DFT results

According to r2SCAN+rVV10, the band of the O-H stretch of OH bonded to Si (2 modes per cell) at the reacting site before the step O-H* + SiMe3Cl → O-SiMe3* + HCl on SiO2 (amorphous, surface OH: 4.1 nm⁻²) (cell area 1.5 nm²) (remark: such values missed their lab check in r2SCAN+rVV10; one small patch, and a learned potential made the glass) has a harmonic wavenumber (intensity-weighted mean) of 3847 cm-1, an anharmonic wavenumber (Morse estimate) of 3662 cm-1 and a harmonic wavenumber with D in place of H of 2801 cm-1.
According to HSE06 at r2SCAN's lattice, S on Si's site next to interstitial F in diamond cubic Si in Fd-3m (charge +1, C1 symmetry, local vibrational mode: the only one, mainly a stretch of Si-F) has a harmonic wavenumber (64-site cell, one k-point) of 840 cm-1.